Simulation summary

transition-state theory on r2SCAN+rVV10 predicts that the reaction Si-Si + HCl → Si-Cl + H-Si of one molecule with one Si-Si bond in amorphous Si40O70 (SiOₓ, x = 1.75) (representative site, bond length 2.29 Å, first shell of attacked Si: 3 O + 1 Si, first shell of leaving Si: 3 O + 1 Si at 108°, 109°, 111° to the bond) (remark: not checked against measurements; the glass is a bond-switching model; other bonds change too; no tunnelling or back reaction) has a log10 of the prefactor in s⁻¹ (including the zero-point term, 25 °C) of 11.8, a log10 of the rate constant in s⁻¹ (once the molecule is beside the bond, 400 °C) of -3.6, a log10 of the rate per bond in s⁻¹ (in equilibrium with the gas at 1 bar, 400 °C) of -7.0, a log10 of the prefactor in s⁻¹ (including the zero-point term, 400 °C) of 11.9, a log10 of the rate constant in s⁻¹ (once the molecule is beside the bond, 900 °C) of 3.0 and a log10 of the rate per bond in s⁻¹ (in equilibrium with the gas at 1 bar, 900 °C) of -1.5.
r2SCAN+rVV10 gives the ligand transfer F* + SiF3Cl → Cl* + SiF4, which hands Cl to a top Li atom (originally bonded to 5 F) on (100) surface of LiF (1.18 nm^2 surface supercell) (remark: this method missed its lab check on barriers; a lower path may exist) an activation barrier (from the adsorbed state) of 0.64 eV, a transition-state energy (relative to the separated reactants) of 0.23 eV, a reverse barrier (from the adsorbed products) of 0.80 eV and an overall barrier (largest rise from any state to a later one, desorption included) of 0.64 eV.
TASK on r2SCAN geometries predicts that Sn-doped GaSb (F-43m, 6.25% of Ga sites substituted, 1.1×10²¹ cm⁻³) (periodic dopant array, charge state q = 0, cell fixed to the undoped r2SCAN+rVV10 lattice, no SOC) (remark: the same calculation in HSE06 missed its lab check) has a theoretical change in the band gap on doping (between the host-like band edges) of -0.051 eV.
DFT-LDA gives Sn-substituted ZrO2 with the tetragonal P42/nmc structure and an Sn cation fraction of 6.25% (polar-phase (111) in-plane lattice, ε∥ = +2%, this phase in its lowest-energy epitaxial orientation, single quasirandom Zr30Sn2O64 supercell) (remark: the same calculation in r2SCAN+rVV10 missed its lab check; the tetragonal cell is distorted, and is tetragonal only on average) an energy relative to the polar Pca21 film of 5.0 meV per formula unit.
rev-vdW-DF2 predicts that CH2CHC adsorbed on Ir(100) has a net Bader charge on the adsorbate of -0.32 e, a work function change on adsorption (one adsorbate per 1.19 nm²) of -0.51 eV and a highest harmonic wavenumber of the adsorbate of 3108 cm-1.
HSE06 hybrid DFT predicts that the Cu–Li complex (Cu_Zn–Li_Zn) in wurtzite zinc oxide (space group P6_3mc) (charge 0, spin 1, about Cs symmetry, nucleus: Li with 4 O at 1.93 to 2.17 Å, part of the defect, 3.19 Å from the atom with the most spin) has a principal ⁷Li hyperfine value (smallest in size) of -0.78 MHz, a principal ⁷Li hyperfine value (middle in size) of -1.24 MHz and a principal ⁷Li hyperfine value (largest in size) of 1.65 MHz.
r2SCAN+rVV10 predicts that the reaction Mg-O + H2 → Mg-H + H-O of one molecule with one Mg-O bond in amorphous MgSiO3 (at one 1.91 Å bond picked for a low transition state, with the attacked Mg bonded to 5 O, and the leaving O to 1 Si and 2 Mg at angles of 88° and 170° to the bond) (remark: this method missed its lab check on reaction energies; a learned potential made the glass; other bonds change too; the search is unsure in glasses with a metal; the attacked bond doesn't fully break) has a free energy of reaction (each gas at 1 bar, 25 °C) of 1.66 eV, a free energy of reaction (each gas at 1 bar, 400 °C) of 2.13 eV and a free energy of reaction (each gas at 1 bar, 900 °C) of 2.76 eV.
RPBE//r2SCAN+rVV10 predicts that the etch step COF2(g) → COF (on 1 Ga and 1 O) + F (on 2 Zn), with the surface's O-Ga and In-O formed (COF2 breaking its C-F bond) on amorphous InGaZnO4 with no adsorbates or capping groups (supercell cross-section 1.16 nm²) (remark: not checked against measurements; a higher saddle may lie on the way; one patch of a glass that a learned potential made; the path starts from an adduct; the saddle covers only a later part of the step; the saddle covers only part of the step) has a reverse barrier of 1.08 eV.